When SrZn₂N₂ [P3̄m1] is calculated with AFQMC on cohesion (against r2SCAN), the change in cohesive energy on going from DFT to auxiliary-field QMC is -0.03 eV/atom.
When Mg₂Ge₂AsP₃ [C2] is calculated with AFQMC on cohesion (against r2SCAN), the change in cohesive energy on going from DFT to auxiliary-field QMC is 0.06 eV/atom.
We ran AFQMC on cohesion (against r2SCAN) on half-Heusler LiMgSb and found that its change in cohesive energy on going from DFT to auxiliary-field QMC is 0.10 eV/atom.
When Be2SnGeP4 [I-4] is calculated with AFQMC on cohesion (against r2SCAN), the change in cohesive energy on going from DFT to auxiliary-field QMC is 0.06 eV/atom.
We ran AFQMC on cohesion (against r2SCAN+rVV10) on antifluorite Li₂Te [Fm3̄m] and found that its change in cohesive energy on going from DFT to auxiliary-field QMC is 0.02 eV/atom.
When normal spinel MgAl₂O₄ is calculated with AFQMC on cohesion (against r2SCAN), the change in cohesive energy on going from DFT to auxiliary-field QMC is 0.01 eV/atom.
We ran AFQMC on cohesion (against r2SCAN) on kyawthuite (BiSbO₄) and found that its change in cohesive energy on going from DFT to auxiliary-field QMC is 0.02 eV/atom.
We ran AFQMC on cohesion (against r2SCAN+rVV10) on Li2CaO2 [P-3m1] and found that its change in cohesive energy on going from DFT to auxiliary-field QMC is -0.11 eV/atom.
When Sr₂CaF₆ [Immm] is calculated with AFQMC on cohesion (against r2SCAN), the change in cohesive energy on going from DFT to auxiliary-field QMC is -0.09 eV/atom.
When montroydite (HgO) is calculated with AFQMC on cohesion (against r2SCAN), the change in cohesive energy on going from DFT to auxiliary-field QMC is 0.02 eV/atom.
When half-Heusler LiAlSi is calculated with AFQMC on cohesion (against r2SCAN), the change in cohesive energy on going from DFT to auxiliary-field QMC is 0.04 eV/atom.
We ran AFQMC on cohesion (against r2SCAN) on B1 BaS and found that its change in cohesive energy on going from DFT to auxiliary-field QMC is -0.03 eV/atom.
When BiAl(BO₃)₂ [R3̄] is calculated with AFQMC on cohesion (against r2SCAN), the change in cohesive energy on going from DFT to auxiliary-field QMC is -0.01 eV/atom.
We ran AFQMC on cohesion (against r2SCAN) on Li₂CdGeS₄ [I4̄] and found that its change in cohesive energy on going from DFT to auxiliary-field QMC is 0.10 eV/atom.
When BaSr₂(AsO₄)₂ [R3̄m] is calculated with AFQMC on cohesion (against r2SCAN), the change in cohesive energy on going from DFT to auxiliary-field QMC is 0.00 eV/atom.
When MgCN2 [R-3m] is calculated with AFQMC on cohesion (against r2SCAN), the change in cohesive energy on going from DFT to auxiliary-field QMC is -0.08 eV/atom.
We ran AFQMC on cohesion (against r2SCAN) on SrW₂O₆ [C2/m] and found that its change in cohesive energy on going from DFT to auxiliary-field QMC is 0.04 eV/atom.
When cubic double perovskite Rb₂NaBiF₆ is calculated with AFQMC on cohesion (against r2SCAN), the change in cohesive energy on going from DFT to auxiliary-field QMC is -0.01 eV/atom.
We ran AFQMC on cohesion (against r2SCAN) on BaZrN₂ [P4/nmm] and found that its change in cohesive energy on going from DFT to auxiliary-field QMC is 0.01 eV/atom.
When Mg₂Sn₂AsP₃ [C2] is calculated with AFQMC on cohesion (against r2SCAN), the change in cohesive energy on going from DFT to auxiliary-field QMC is 0.07 eV/atom.
When AlSe [R3m] is calculated with AFQMC on cohesion (against r2SCAN+rVV10), the change in cohesive energy on going from DFT to auxiliary-field QMC is -0.05 eV/atom.
We ran AFQMC on cohesion (against r2SCAN) on Ba₂AgScO₄ [P4/mmm] and found that its change in cohesive energy on going from DFT to auxiliary-field QMC is -0.14 eV/atom.
We ran AFQMC on cohesion (against r2SCAN) on tetragonal CaTiO3 [I4/mcm] and found that its change in cohesive energy on going from DFT to auxiliary-field QMC is -0.14 eV/atom.
When LiAl5S8 [F-43m] is calculated with AFQMC on cohesion (against r2SCAN), the change in cohesive energy on going from DFT to auxiliary-field QMC is 0.12 eV/atom.